Simulation summary

| formula | case | method | E_strain [meV per atom] | mean normal membrane stress (tension positive) [N/m] |
|---|---|---|---|---|
| molybdenum diselenide | two-dimensional crystal, in-plane strain: +2.25%, biaxial | PET-OMat-S+D3(BJ) (machine-learned potential) | 12.64 | 2.762 |